Computed values

SnSi2Ge3 (space group P3m1), neutral Si vacancy (site 2 of 2), 24-atom cell, from the pure elements by GGA-PBE => formation energy 1.95 eV
(010)-oriented orthorhombic zinc monoarsenide surface, 7.3 Å film by vdW-DF2 => ionization energy 5.09 eV